Within SCAN, Hf<sub>Zr</sub> (11-fold site) in Zr<sub>6</sub>CuBi<sub>2</sub> (P-62m) (16.7% Hf) is found to have a D(E) averaged from about 0.4 eV below to about 0.4 eV above E<sub>F</sub> of 0.714 states/eV per atom. Cd<sub>Al</sub> in Rh<sub>3</sub>Al (P6<sub>3</sub>/mmc) (1 in 6) was studied in PBEsol, where its D(E) averaged from about 0.4 eV below to about 0.4 eV above E<sub>F</sub> equals 1.030 states/eV per atom. Within LDA, HfNbS<sub>4</sub> (P-3m1) is found to have a D(E) averaged from about 0.4 eV below to about 0.4 eV above E<sub>F</sub> of 0.355 states/eV per atom. Lu substituting for Y in YRu3B2 (P6/mmm) (16.7% Lu) was studied in PBEsol, where its D(E) averaged from about 0.4 eV below to about 0.4 eV above E<sub>F</sub> equals 0.646 states/eV per atom. MnCoP (Pnma) was studied in PBEsol, where its D(E) averaged from about 0.4 eV below to about 0.4 eV above E<sub>F</sub> equals 0.540 states/eV per atom, its spin polarisation of the electronic states near the Fermi level equals -15.52 % and its maximum atom-resolved spin moment equals 2.579 Bohr magnetons. Ni<sub>Pt</sub> (site 3 of 3) in Pt<sub>3</sub>PdSi<sub>4</sub> (Pm) (under +1% of biaxial strain in the (010) plane (on the ordered crystal's own axes), 16.7% Ni) was studied in PBEsol+SOC, where its D(E) averaged from about 0.4 eV below to about 0.4 eV above E<sub>F</sub> equals 0.279 states/eV per atom. B<sub>i</sub> (q = 0) in CsCl-type MgRh (32-atom cell) was studied in PBE, where its D(E) averaged from about 0.4 eV below to about 0.4 eV above E<sub>F</sub> equals 0.544 states/eV per atom. Within optB88-vdW, Sb<sub>Pt</sub> (site 4 of 4) in Pt<sub>4</sub>S<sub>3</sub>Se<sub>5</sub> (P3m1) (1 in 12) is found to have a D(E) averaged from about 0.4 eV below to about 0.4 eV above E<sub>F</sub> of 0.214 states/eV per atom. P<sub>N</sub> (next to 4 Mo and 2 W) in W<sub>2</sub>MoN<sub>3</sub> (Amm2) (under +1% of biaxial strain in the (001) plane ({10-10} on the underlying hexagonal axes), 16.7% P) was studied in PBEsol, where its D(E) averaged from about 0.4 eV below to about 0.4 eV above E<sub>F</sub> equals 0.507 states/eV per atom. Si<sub>2</sub>GeC (P-4m2) was studied in PBE, where its D(E) averaged from about 0.4 eV below to about 0.4 eV above E<sub>F</sub> equals 0.176 states/eV per atom. Within LDA, V<sub>N</sub> (q = 0) in Ti<sub>4</sub>ZnSnN<sub>2</sub> (P-6m2) (32-atom cell) is found to have a D(E) averaged from about 0.4 eV below to about 0.4 eV above E<sub>F</sub> of 0.622 states/eV per atom. Within TPSS, Ti<sub>3</sub>Co<sub>3</sub>GeSi<sub>2</sub> (P31m) (remark: doubtful: the average over energy may be far from the value at the Fermi level itself, and can even change the other way) is found to have a D(E) averaged from about 0.4 eV below to about 0.4 eV above E<sub>F</sub> of 0.704 states/eV per atom. Within LDA, Ga substituting for Si in Li4Rh2HgSi (R3m) (1 in 4) is found to have a D(E) averaged from about 0.4 eV below to about 0.4 eV above E<sub>F</sub> of 0.367 states/eV per atom. V<sub>Ti</sub> (q = 0) in HfZr<sub>2</sub>TiN<sub>4</sub> (R3m) (32-atom cell) was studied in r²SCAN, where its D(E) averaged from about 0.4 eV below to about 0.4 eV above E<sub>F</sub> equals 0.284 states/eV per atom. Within RPBE, Sc<sub>Hf</sub> (site 3 of 3) in Hf<sub>5</sub>Co<sub>4</sub>Ni (P4/mmm) (20% Sc) (remark: doubtful) is found to have a D(E) averaged from about 0.4 eV below to about 0.4 eV above E<sub>F</sub> of 0.764 states/eV per atom, a total spin moment m<sub>s</sub> of the cell of 2.329 Bohr magnetons and a maximum atom-resolved spin moment of 0.796 Bohr magnetons. Within PBE, WAs2 (C2/m) is found to have a D(E) averaged from about 0.4 eV below to about 0.4 eV above E<sub>F</sub> of 0.424 states/eV per atom.